Computed values

1. gallium(III) phosphide (110) surface, 7.8 Å slab: r2SCAN meta-GGA (remark: doubtful: it includes the strain energy of another functional's geometry) γ_surf 0.9 J/m^2 [measured: surface energy = 1.9 J/m² (zinc-blende, (110) face)]
2. Li2MnO2 [P-3m1], (0001) surface, 10.5 Å film: SevenNet-l3i5 (machine-learned potential) γ_surf 0.5 J/m^2
3. orthorhombic platinum silicide (100) surface, 11.2 Å slab: DFT-LDA (remark: doubtful: it includes the strain energy of another functional's geometry) γ_surf 1.9 J/m^2
4. orthorhombic Sc3In2N5 (010) surface [Immm], 9.1 Å slab: PET-MAD-S 1.6 (machine-learned potential) γ_surf 1.2 J/m^2
5. δ′-LiAl3 [Pm-3m], (111) surface, 11.6 Å film: DFT (PBE) γ_surf 0.8 J/m^2
6. tetragonal ZrLi (100) surface [P4/nmm], 7.5 Å slab: DFT-LDA (remark: doubtful: it includes the strain energy of another functional's geometry) γ_surf 1.3 J/m^2
7. rhombohedral PtAg3Cu4 (11-20) surface [R3m], 4.1 Å slab: r2SCAN meta-GGA (remark: doubtful: it includes the strain energy of another functional's geometry) γ_surf 1.4 J/m^2
8. scheelite zirconium germanate (001) surface, 5.3 Å slab: MACE-MPA-0 (machine-learned potential) γ_surf 0.9 J/m^2
9. alpha-quartz SiO2 [P3121], (0001) surface, 7.3 Å film: DFT (PBEsol) γ_surf 2.4 J/m^2 [measured: SiO2 (quartz, P3121): mean surface energy = 0.78 J/m² (powder)]
10. trigonal In2NAs (11-20) surface [P3m1], 3.9 Å slab: MACE-MPA-0 (machine-learned potential) γ_surf 0.3 J/m^2
11. monoclinic Pt6STe5 (010) surface [Cm], 5.8 Å slab: DFT (PBE) (remark: doubtful: it includes the strain energy of another functional's geometry) γ_surf 1.0 J/m^2
12. marcasite-type ruthenium diantimonide (010) surface, 10.0 Å slab: DFT (PBE) (remark: doubtful: it includes the strain energy of another functional's geometry) γ_surf 1.2 J/m^2